Simulation summary

[transition-state theory on rev-vdW-DF2//r²SCAN+rVV10 (no better than guessing on published processes)] bare Mo(110) versus amorphous SiO2 with 4.1 OH per nm², initial uptake of MoCl5 after the inhibitor butanal (100 Pa; a full layer wherever it stays), precursor at 10 Pa (remark: this method missed its lab check on sticking probabilities; first steps on ideal surfaces, not a film's selectivity; one patch of a glass that a learned potential made; the slab has a lower form; this approach missed its lab check on selectivity; uptake on Mo(110) is rough; uptake on SiO2 may be too low): log10 of the ratio of the uptake rate on Mo(110) to that on SiO₂ at 250 °C = -4.5